At the DFT-HSE06 level, a C atom (bonded to 1 C at 1.58 Å and 3 Si at 1.91 to 1.93 Å; bonded to the added C; 2.1 Å into the 4H-SiC from the interface) at C on Si's site (charge 0; 0.9 Å into the 4H-SiC from the interface) in a stack of nitrided SiO2/4H-SiC(11-20) (remark: one small model of the interface) shows a net charge on C from ground-state IAO population analysis of -0.80 e.